Computed values

* SrPdN (space group P4_2/mmc): DFT-PBEsol magnetic moment 0.00 μB/atom
* SrSb2O2(CO3)2 (space group Ccc2): DFT-PBEsol formation energy -1.75 eV/atom
* TlNi2S3 (space group R-3m): r²SCAN+rVV10 density 6.13 g/cm³, energy above competing phases -5 meV/atom, cohesive energy 4.06 eV/atom
* Hf3Ga (space group P6_3/mmc): DFT (r2SCAN) computed band gap 0.00 eV
* Bi4Ga2Se9 (space group C2/m): hybrid DFT (HSE06) computed least direct gap 1.85 eV, computed band gap with spin-orbit coupling 1.01 eV
* cubic zinc monoselenide: DFT (r2SCAN) hole mass in the heaviest direction 0.652 mₑ, holes' distance to the next band at their edge 0.00 eV [measured: hole mass 0.6 m_e (density-of-states)]
* ThAg2 (space group P6/mmm): DFT-PBEsol logarithmic mean energy of the phonons that couple 8.2 meV, product of λ and the phonons' mean square energy 28 meV²
* Cs2TeI2Cl4 (space group I4/mmm), start: r²SCAN: GW (G0W0@r²SCAN) computed band gap 2.95 eV
* AgC2O2 (space group C2/m): HSE06, on the structure from r²SCAN, of the electrons alone, at long wavelengths birefringence in HSE06 0.434, refractive index in HSE06 1.908
* Si2BAs (space group I-42d): DFT (r2SCAN) density 3.63 g/cm³
* ZrBeSi (space group P63/mmc): DFT (r2SCAN) density 4.89 g/cm³, energy above competing phases -106 meV/atom, cohesive energy 5.50 eV/atom, states at Fermi level 0.14 per eV per atom [measured: density 4.95 g/cm³ (filled NiAs type, X-ray diffraction)]
* Ca2Ni(CN2)N (space group Pmmm): r²SCAN+rVV10 magnetic moment 0.00 μB/atom
* KAcZr2O6 (space group Cm): hybrid DFT (HSE06) computed band gap 5.13 eV
* Li5Hg2Bi5 (space group I4mm): r²SCAN+rVV10 magnetic moment 0.00 μB/atom
* TlCrO3 (space group Pnma): r²SCAN, averaged at 300 K mean hole mass 3.96 mₑ
* Zr3Be3Si2B (space group P-62m): DFT (r2SCAN) formation energy -0.74 eV/atom
* TlBiF4 (space group R-3m): DFT (r2SCAN) magnetic moment 0.00 μB/atom
* Rb2NaRhF6 (space group Fm-3m): r²SCAN+rVV10 computed band gap 2.62 eV
* Mg2Ga2O5 (space group C2/m): G0W0 with the Wannier-Mott model (from r²SCAN) (remark: with the binding by the Wannier-Mott model) computed optical gap by G0W0 and the Bethe-Salpeter equation 4.86 eV
* Ni3HgSnS2 (space group R-3m): DFT (r2SCAN) lowest plasma frequency of any direction 1.45 eV, highest plasma frequency of any direction 2.34 eV, root-mean-square Fermi velocity 2.57 10⁵ m/s, resistivity times mean free path 33.8 10⁻¹⁶ Ω m², resistivity times mean free path, along the best axis 27.0 10⁻¹⁶ Ω m², resistivity times mean free path, along the worst axis 67.8 10⁻¹⁶ Ω m²
* Li2AuIn (space group F-43m): anisotropic Eliashberg theory in PBEsol superconducting temperature by anisotropic Eliashberg theory 0.3 K
* TlY(TeO3)2 (space group P2_1/c): DFT (r2SCAN) volume 17.8 Å³/atom
* InSCl (space group P2_1/m): r²SCAN+rVV10 electron effective mass 0.32 m_e
* CuTeSCl (space group P2_1/c): r²SCAN+rVV10 formation energy -0.40 eV/atom